Within PBEsol, a neutral O vacancy in Ba3SnO in Imma (30-atom cell, from the pure elements) is found to have an E_f of 6.14 eV.
α-BeO was studied in HSE06, where its cell parameter a equals 2.686 Å and its unit-cell parameter c equals 4.359 Å. When it is measured, a = 2.698, c = 4.379 Å (wurtzite).